DFT results

When a Ga atom (bonded to 4 O at 1.81 to 1.96 Å) in amorphous ternary oxide containing gallium and zinc in a mole ratio of 5 to 1 (quenched sample no. 1, free of defects) is calculated with HSE06 on r2SCAN geometries (remark: such values missed their lab check; a learned potential made the glass), the ⁷¹Ga quadrupolar coupling constant C_Q is 17.9 MHz.

We ran r2SCAN+rVV10 on the etch step Cl2(g) → Cl (near the surface, with no covalent bond to it) + Cl (on a further Si), with none of the surface's bonds parted (the first reaction of Cl2 near the Si-Ge back bond of (*Ge)SiCl3; once the site has reacted with 2 Cl2; Ge in place of two of the site's Si neighbours) on dimer-reconstructed Si(100)-(2×1) surface with each dimer atom capped by one Cl (in-plane supercell area: 1.18 nm2) (remark: not checked against measurements; includes the strain of a crowded layer; the product is barely a minimum) and found that its reaction energy referenced to the separated reactants is 1.00 eV.

We ran ωB97M-V/SMD//B3LYP-D4 on the wet-etch step in which aqueous F⁻ breaks the Si-O bond of the SiO2 cluster model Si(OSiH3)2Cl-OSiH3 (1 M etchant, 3 more waters treated explicitly, associative channel) (remark: this method missed its lab check; a lower path may exist) and found that its ΔG‡ component at 25 °C from the electronic energy in vacuum is 76.2 kJ mol⁻¹, its implicit solvation contribution to the free energy barrier at 25 °C is 15.0 kJ mol⁻¹, its contribution of the zero-point energy change to the free energy of activation at 25 °C is -2.9 kJ mol⁻¹, its thermal enthalpy component of the free energy barrier at 25 °C is -3.7 kJ mol⁻¹ and its entropy term (-TΔS) of the free energy barrier at 25 °C is 6.9 kJ mol⁻¹.

We ran TASK on r2SCAN geometries on Ge (Fd-3m) with Te on 0.463% of the Ge sites (2.0×10²⁰ cm⁻³) (periodic array of neutral dopants, at the undoped r2SCAN lattice, no spin-orbit coupling, conduction band edge taken at L) (remark: not checked against measurements; its carriers are neither clearly free nor bound) and found that its Te-projected weight of the conduction-band edge is 1.5 % and its conduction-band-edge spin splitting ΔEc (minority − majority) is 0.024 eV.

When a Ta atom (in C6H19N3OTa; bonded to 3 N and O, and to O of the surface) of the adsorbed product of the step O-Ta(NMe2)4* + H2O → O-Ta(NMe2)3(OH)* + HNMe2 (earlier: Ta(NMe2)5 binds at O-H and loses NMe2 as HNMe2) on (101) face of alpha-cristobalite SiO2 carrying 4.9 hydroxyls per square nanometre as single silanols (0.61 nm⁻² coverage) is calculated with HSE06 ΔSCF on r2SCAN+rVV10 geometries (remark: its lab check passed, but had no case like this; its calibration, in a metal, may not carry over; the product may have lower forms; less sure for a transition metal in a compound), the Ta 4f7/2 BE (vs. E_vac of the adsorbate-free surface, one-point calibration to experiment) is 30.72 eV.

When N on O's site in amorphous InGaZnO4 (cooled at 270 K/ps) (at an O site originally bonded to Ga at 1.83 Å, Ga at 1.99 Å, In at 2.21 Å, In at 2.45 Å, Fermi level at the conduction band minimum, against ½N2 and ½O2) is calculated with HSE06 (relaxed in HSE06) (remark: a learned potential made the glass; not checked against measurements, and a related check on crystals missed; one site in one model; may include the glass's own relaxation), the defect formation energy, q = +1 is 5.84 eV, the defect formation energy, q = 0 is 4.82 eV and the defect formation energy, q = -1 is 3.64 eV.

When the reaction Zr* + 4 F* + 2 Ga(NMe2)3(g) → ZrF2(NMe2)2(g) + 2 GaF(NMe2)2(g) at the added Zr atom (originally bonded to 6 F) on β-ZrF4(100) with one added ZrF4 unit (1.54 nm² cell) is calculated with RPBE//r2SCAN+rVV10 (remark: r2SCAN+rVV10 missed its lab check on which materials etch), the ΔE_overall per atom removed is 0.45 eV.

We ran rev-vdW-DF2//r2SCAN+rVV10 on MoO2Br2 adsorbed on clean molybdenum (110) surface (1.12 nm² periodic slab model) (remark: this method missed its lab check on desorption; the adsorbed molecule has a nearly broken bond) and found that its adsorption energy of the intact molecule, negative when bound is -5.09 eV.

When the tetragonal P42/nmc phase of ZrO2 with Ca on 3.12% of the cation sublattice, 1.56% of O sites vacant for charge compensation and a further 1.56% vacant without compensation (unstressed, disorder represented by a single Zr31CaO62 quasirandom cell) is calculated with LDA (remark: the same calculation in r2SCAN+rVV10 missed its lab check), the orientationally averaged static dielectric constant, clamped cell is 39.4, the lowest principal clamped static permittivity ε^S is 22.2, the intermediate principal static κ at fixed strain is 46.2 and the largest eigenvalue of the static dielectric tensor at fixed strain is 49.9.

When HfO2:Nd (Pca2₁, 6.25% cation-site substitution, 1.56% of O sites vacant for charge balance) (unstressed, disorder represented by a single Hf30Nd2O63 quasirandom cell) is calculated with LDA (remark: not checked against measurements), the Hill bulk modulus, BH is 223 GPa and the GH is 108 GPa.

We ran rev-vdW-DF2 on Ta(CH2)(CH3)2Cl2 adsorbed on Al-terminated Al3Ta(110) and found that its shortest adsorbate-to-substrate Ta–Al bond distance is 2.86 Å, its nearest-neighbour distance from adsorbate Ta to surface Ta is 3.07 Å, its shortest adsorbate-to-substrate C–Al bond distance is 2.11 Å, its shortest adsorbate-to-substrate Cl–Al bond distance is 2.27 Å, its d_max(Ta-C) within the adsorbate is 2.38 Å and its d_max(Ta-Cl) within the adsorbate is 2.77 Å.

We ran r2SCAN+rVV10 on tetrakis(dimethylamido)molybdenum adsorbed on a full inhibitor layer of acetylacetone (enol) (bound by Hacac + NH2* → C5H7O2* + NH3; 3.4 per nm²), less one molecule per cell, on amorphous Si3N4 film surface with NH2 and NH site densities of 4.3 and 4.3 nm⁻², respectively (1.16 nm² periodic slab model) (remark: not checked against measurements; one patch of a glass that a learned potential made; the slab has a lower form) and found that its adsorption energy of the intact molecule, negative when bound is -1.03 eV.

When a Zn atom (neighbours O at 1.85, 1.86 and 1.98 Å; nearest metal Zn at 2.73 Å; 2.29 Å from the defect) at an O vacancy (charge +1; the missing O was bonded to 1 Ga and 2 Zn; nearest metals Zn at 1.7 Å, Ga at 1.7 Å, Zn at 2.3 Å, Zn at 2.6 Å and Ga at 3.3 Å) in amorphous 1:3:6 indium-gallium-zinc oxide is calculated with LAK on r2SCAN geometries (remark: a learned potential made the glass; this form is never the stable one in HSE06), the l = 0 component of the spin population in the atom's PAW augmentation sphere is -0.002 electrons, the p spin population ρp inside the atom's PAW sphere is -0.001 electrons and the nd↑ − nd↓ in the atom's PAW sphere is 0.005 electrons.

We ran harmonic transition-state theory on rev-vdW-DF2 on the reaction Ru(CH3NC(CH3)NCH2)(Me-amd)(CO)2* → Ru(Me-amd)(CO)2* + CH3NC(CH3)NCH2* on Ru(10-15) (Me-amd: N,N'-dimethylacetamidinate) (remark: this method missed its lab check on barriers; further bonds break past the saddle) and found that its log10 of the forward rate constant in s⁻¹ at 200 °C is 7.6, its log10 of the forward rate constant in s⁻¹ at 300 °C is 8.5, its log10 of the forward rate constant in s⁻¹ at 400 °C is 9.1 and its 300 °C reverse rate constant per site at unit coverages, log10(k/s⁻¹) is -5.9.

We ran RPBE//r2SCAN+rVV10 on the reaction Cl* + H* → HCl(g) (recombinative desorption) with one atom from each of two neighbouring top atoms that aren't dimerised (GeH-Cl and GeH-H) on otherwise H-covered Si(001)-2×1, with its top two layers of Ge (2.36 nm² simulation cell) (remark: not checked against measurements) and found that its ΔE to the non-interacting products (reaction energy) is 0.02 eV.

When the gas-phase abstraction AlH(CH3)2 + NH2 → AlH(CH2)(CH3) + NH3 is calculated with PBE0-D3(BJ)//ωB97X-D3(BJ), the 298 K reaction enthalpy is -35.8 kJ mol⁻¹.

We ran LDA on polar orthorhombic (Pca21) HfO2 with Ca on 3.12% of the cation sites and compensating vacancies on 1.56% of the O sites ((001) film at 0% biaxial strain, one quasi-random Hf31CaO63 cell, uniform polarization reversal with the polar and spacer layers swapping roles) (remark: not checked against measurements) and found that its ΔEsw (switching barrier) is 66.1 meV per formula unit, its total energy change on polarization reversal with the dopant configuration frozen is 20.1 meV per formula unit and its switched charge density along c divided by two (Ps) is 52.7 μC cm⁻².

We ran RPBE on adsorbed Co cluster of size n = 6 on Ag(111) (lowest total energy among the structures sampled, no cluster-surface reaction) (remark: the same calculation in r2SCAN+rVV10 missed its lab check) and found that its energy gain per atom on clustering of isolated adatoms (positive if clustering is favourable) is 1.02 eV, its energy cost of splitting off one atom as an isolated adatom is 1.28 eV, its energy per atom relative to the bulk metal is 1.45 eV, its cluster binding energy per atom with respect to atoms in vacuum (> 0 if bound) is 2.90 eV, its fragmentation energy into adsorbed clusters of 4 and 2 atoms is 2.21 eV and its fragmentation energy into adsorbed clusters of 3 and 3 atoms is 2.32 eV.

We ran PBEsol on wurtzite-structure GaN (stress-free, single domain) (remark: not checked against measurements) and found that its e33 is 0.75 C/m2, its e31 is -0.43 C/m2, its e15 is -0.29 C/m2 and its effective piezoelectric stress coefficient e31,f of a clamped film is -0.61 C/m2.

When the gas-phase dissociative electron attachment e⁻ + GaH2(OMe) → GaH2⁻ + OCH3 is calculated with CCSD(T)//ωB97X-D3(BJ) (remark: not checked against measurements), the Eth (thermochemical, 0 K) is 2.94 eV.

We ran scalar-relativistic CCSD(T) on an isolated pair of neutral Be and La atoms (lowest electronic state found, relative to the separate atoms) (remark: not checked against measurements; less sure, as one determinant describes the pair poorly) and found that its potential energy of interaction with the atoms 0.5 Å apart is 510.3 eV and its potential energy of interaction with the atoms 1.8 Å apart is 2.892 eV.

We ran r2SCAN+rVV10 on tetrakis(dimethylamido)hafnium adsorbed on a full inhibitor layer of bis(dimethylamino)dimethylsilane (bound by SiMe2(NMe2)2 → SiC4H12N* + C2H6N*; 1.3 per nm²) on clean C54-TiSi2(001) (1.57 nm² periodic slab model) (remark: the slab has a lower form) and found that its shortest hafnium–hydrogen distance, from the molecule to an inhibitor is 3.13 Å and its height of the precursor's Hf relative to the undisturbed layer's topmost non-H atom is 3.5 Å.

When H atom transfer from adsorbed CH2OH to the Si-terminated CoSi2(111) surface, leaving CHOH* is calculated with rev-vdW-DF2 (remark: this method missed its lab check), the transition-state energy relative to the adsorbed reactant is 0.44 eV.

When Al(N(CH3)2)Cl(ad) dissociation to Al(N(CH3)2)(ad) + Cl(ad) over CoAl(110) (Al/Co termination) is calculated with rev-vdW-DF2 (remark: this method puts whole depositions too far uphill), the reaction energy with each species adsorbed separately is 0.04 eV.